Calculated properties

Pm-3m TiRu(111) on P21/m PbTi3O7(001) by r2SCAN+rVV10 with HSE06 band edges (remark: this method failed a lab check: a barrier's change between two metals on one substrate) => n-SBH 0.95 eV, p-SBH 2.34 eV
tetragonal Hg2GeSe4(001) with an orthorhombic SrRuO3(010) overlayer by r2SCAN+rVV10 with HSE06 band edges (remark: this method failed a lab check: a barrier's change between two metals on one substrate) => n-SBH -0.05 eV, p-SBH 1.17 eV